Simulation summary

According to HSE12, neutral interstitial Zn in intermetallic Ba₂Zn₆Sn₃ (space group P31m, No. 157) (33 atoms per supercell) has a density of states within about 0.4 eV of the Fermi level of 0.158 states/eV per atom.
According to r2SCAN meta-GGA, a substitutional Zr impurity at the Gd site in anti-Th3P4-type Gd₄Sb₃ (1 in every 16 substituted) has a density of states within about 0.4 eV of the Fermi level of 0.522 states/eV per atom, a spin polarisation near the Fermi level of 12.99 %, a net spin moment of the cell of 117.6 μB and a largest spin moment on one atom of 7.067 μB.
At the DFT (PBEsol) level, a substitutional Ir impurity at the Pt site in intermetallic SrPt₂GaAl (space group I4̄m2, No. 119) (1 in every 10 substituted) shows a density of states within about 0.4 eV of the Fermi level of 0.466 states/eV per atom.
According to HSE06 hybrid DFT, a substitutional Ga impurity at the Pt site in intermetallic Pt₂NiAl₃ (space group P4̄m2, No. 115) (1 in every 8 substituted) has a density of states within about 0.4 eV of the Fermi level of 0.386 states/eV per atom.